crystal	case	method	remark	result
reconstructed amorphous Al2O3 with F	recoil ejection of O from the surface, O bonded to 2 Al atoms of the slab and 2.28 Å lower than the highest atom, initial velocity along the outward normal, 1.11 nm² supercell, T = 0 K	r2SCAN molecular dynamics	not checked against measurements; a learned potential made the glass	outward kinetic energy left to the O once it has escaped (estimated after a recoil of 10.96 eV) 0.02 eV; outward kinetic energy left to the O once it has escaped (estimated after a recoil of 13.18 eV) 2.94 eV
rearranged form of fluorinated wurtzite ZnO(10-10), with F	recoil ejection of O from the surface, kick 25° from the outward normal at a random open azimuth to the O atom with 3 O-Zn bonds to the surface, 1.73 Å below the highest atom, 1.34 nm² cell at 0 K	r2SCAN molecular dynamics	not checked against measurements	outward kinetic energy left to the O once it has escaped (estimated after a recoil of 7.681 eV) 0.14 eV; outward kinetic energy left to the O once it has escaped (estimated after a recoil of 8.103 eV) 0.49 eV; outward kinetic energy left to the O once it has escaped (estimated after a recoil of 10.67 eV) 2.67 eV
α-cristobalite SiO2(101) with 4.9 OCH3 per nm²	recoil ejection of O from the surface, kick along the outward normal to the O atom, which has 2 O-Si bonds to the surface and lies 3.31 Å below the highest atom, 1.63 nm² cell at 0 K	r2SCAN molecular dynamics	not checked against measurements	outward kinetic energy left to the O once it has escaped (estimated after a recoil of 12.02 eV) 0.23 eV; outward kinetic energy left to the O once it has escaped (estimated after a recoil of 13.62 eV) 2.40 eV